We ran RPA, on RPBE's structures on a D022 tantalum trialuminide(112) slab (sites: 2) and found that its RPA adsorption energy of CO is -1.74 eV.
We ran RPA, on RPBE's structures on a (0001)-oriented surface of Pd$_2$Au$_3$In$_3$ intermetallic (space group P$\bar{6}$2m) (sites: 1) (remark: relaxed again to a volume 9% larger than its try's) and found that its RPA adsorption energy of CO is -0.84 eV.
When a (001)-oriented surface of niobium gallium silicide Nb$_3$GaSi (space group Cmmm) (sites: 2) is calculated with RPA, on RPBE's structures, the RPA adsorption energy of CO is -3.27 eV.
When a Ni$_6$Cd$_2$CN(001) slab (space group P4/mmm) is calculated with RPA, on RPBE's structures, the RPA adsorption energy of CO is -1.51 eV.
When a (001)-oriented surface of zirconium tantalum carbide ZrTa$_5$C$_5$ (space group C2/m) is calculated with RPA, on RPBE's structures, the RPA adsorption energy of CO is -3.47 eV.
We ran RPA, on RPBE's structures on a (001)-oriented surface of Ni$_6$Zn$_5$Al intermetallic (space group C2/m) (sites: 2) and found that its RPA adsorption energy of CO is -1.17 eV.
We ran RPA, on RPBE's structures on a Ti$_4$CO(001) slab (space group I$\bar{4}$m2) (sites: 2) and found that its RPA adsorption energy of CO is -3.27 eV.
When the (100) surface of TiNb5C4 (space group C2/m) is calculated with RPA, on RPBE's structures, the RPA adsorption energy of CO is -4.10 eV.
We ran RPA, on RPBE's structures on a Zr$_2$NTe(0001) slab (space group P6$_3$/mmc) (sites: 2) and found that its RPA adsorption energy of CO is -2.08 eV.
We ran RPA, on RPBE's structures on the (001) surface of ZrTiAs (space group I4/mmm) and found that its RPA adsorption energy of CO is -1.11 eV.
We ran RPA, on RPBE's structures on a (10$\bar{1}$1)-oriented surface of PaSc$_3$Ru$_3$ intermetallic (space group R3m) and found that its RPA adsorption energy of CO is -1.82 eV.
We ran RPA, on RPBE's structures on a MnP-type nickel monosilicide(010) slab (sites: 1) and found that its RPA adsorption energy of CO is -0.78 eV.
When a (001)-oriented surface of NbZn$_5$ intermetallic (space group P4/mmm) (sites: 2) is calculated with RPA, on RPBE's structures, the RPA adsorption energy of CO is -0.25 eV.
We ran RPA, on RPBE's structures on a (011)-oriented surface of zirconium tantalum carbide ZrTa$_2$C$_2$ (space group Immm) and found that its RPA adsorption energy of CO is -2.15 eV.
When a (001)-oriented surface of calcium nickel germanide CaNiGe (space group P4/nmm) is calculated with RPA, on RPBE's structures, the RPA adsorption energy of CO is -0.40 eV.
We ran RPA, on RPBE's structures on a (001)-oriented surface of yttrium ruthenium silicide YRu$_2$Si$_2$ (space group I4/mmm) (sites: 2) and found that its RPA adsorption energy of CO is -0.44 eV.
We ran RPA, on RPBE's structures on a (001)-oriented surface of rubidium zinc antimonide RbZn$_2$Sb$_2$ (space group I4/mmm) (remark: relaxed again to a volume 10% larger than its try's) and found that its RPA adsorption energy of CO is -0.07 eV.
We ran RPA, on RPBE's structures on a (10$\bar{1}$0)-oriented surface of Ti$_3$Rh$_2$Cd$_3$ intermetallic (space group P$\bar{6}$2m) (sites: 2) and found that its RPA adsorption energy of CO is -1.84 eV.
We ran RPA, on RPBE's structures on a (010)-oriented surface of Pr$_2$PtZn intermetallic (space group P2$_1$/m) and found that its RPA adsorption energy of CO is -1.61 eV.
When a (001)-oriented surface of yttrium nickel ruthenium silicide YNiRuSi$_2$ (space group I$\bar{4}$m2) is calculated with RPA, on RPBE's structures, the RPA adsorption energy of CO is -1.37 eV.
We ran RPA, on RPBE's structures on a (11$\bar{2}$1)-oriented surface of hafnium tantalum boride Hf$_2$TaB$_6$ (space group P6/mmm) and found that its RPA adsorption energy of CO is -1.14 eV.
We ran RPA, on RPBE's structures on a (001)-oriented surface of lanthanum iridium gallium silicide LaIr$_2$GaSi (space group P4/nmm) and found that its RPA adsorption energy of CO is -1.60 eV.
When a (010)-oriented surface of molybdenum diphosphide (MoP$_2$) (space group Cmc2$_1$) is calculated with RPA, on RPBE's structures, the RPA adsorption energy of CO is -0.95 eV.
We ran RPA, on RPBE's structures on a half-Heusler LiMgAs(110) slab (sites: 1) and found that its RPA adsorption energy of CO is -0.20 eV.
We ran RPA, on RPBE's structures on a (001)-oriented surface of lanthanum nickel copper germanide La$_2$Ni$_4$CuGe$_3$ (space group P$\bar{4}$m2) and found that its RPA adsorption energy of CO is -1.96 eV.
When the (111) surface of Tm2Ni2In (space group Cmmm) (sites: 2) is calculated with RPA, on RPBE's structures, the RPA adsorption energy of CO is -1.24 eV.
When a (0001)-oriented surface of WRu$_3$ intermetallic (space group P6$_3$/mmc) (sites: 2) is calculated with RPA, on RPBE's structures, the RPA adsorption energy of CO is -1.54 eV.
When a (0001)-oriented surface of titanium niobium carbide TiNb$_2$C$_2$ (space group R$\bar{3}$m) (sites: 2) is calculated with RPA, on RPBE's structures, the RPA adsorption energy of CO is -2.20 eV.
We ran RPA, on RPBE's structures on the (100) facet of SnHgAg2Te2S2 (space group C2) (sites: 1) (remark: relaxed again to a volume 11% larger than its try's) and found that its RPA adsorption energy of CO is 0.20 eV.
When a Ta$_2$SiC(0001) slab (space group P6$_3$/mmc) is calculated with RPA, on RPBE's structures, the RPA adsorption energy of CO is -1.93 eV.
When the (001) surface of Pt4Si (space group P4/nmm) is calculated with RPA, on RPBE's structures, the RPA adsorption energy of CO is -1.30 eV.
We ran RPA, on RPBE's structures on the (100) surface of rock-salt HfN (space group Fm-3m) and found that its RPA adsorption energy of CO is -0.79 eV.